First-principles data

a-Ca–Mg–Si–O (10 at.% Ca, 10 at.% Mg, 20 at.% Si and 60 at.% O), chromium at the magnesium position (Cr<sub>Mg</sub>) by hybrid DFT (HSE06) (remark: this method failed its lab check; a learned potential made the glass; HSE06 spreads holes too much in silica; the carrier often lies away from the defect) → standard deviation over sites of the transition level above valence band (+3/+1) 0.40 eV